Si-rich a-SiN:H with 13 at.% H (Si52N56H16 model), reaction Si-Si + NH3 → Si-NH2 + H-Si of one molecule with one Si-Si bond, at one 2.37 Å bond picked as typical, with the attacked Si bonded to 2 N and 2 Si, and the leaving Si to 1 H, 2 N and 1 Si at angles of 100°, 114° and 119° to the bond by transition-state theory on r2SCAN+rVV10 (remark: not checked against measurements; the glass is a bond-switching model; other bonds change too; the highest of 2 saddles; a higher saddle may lie on the way; no tunnelling or back reaction) → log10 of the prefactor in s⁻¹ (including the zero-point term, 900 °C) 10.7